formula	space group	case	method	surface energy σ [J/m^2]
calcium hafnium oxide	No. 148	(0001)-oriented surface, t_film = 10.1 Å	HSE06	0.88
TiMoSi	No. 62	(0 0 1)-oriented surface, t_film = 4.0 Å	PET-OMAD-S (machine-learned potential)	2.58